Calculated properties

Q: What does RPA@r2SCAN give for BaSrMgH6 (P3m1)?
A: The energy of mixing from Ba2MgH6 and Sr2MgH6 in the P-3m1 structure is 11.65 meV/atom.

Q: What does r2SCAN+rVV10 give for NiMgSi(010) surface (Pnma) (4.0-Å-thick slab)?
A: The calculated band gap is 0.00 eV.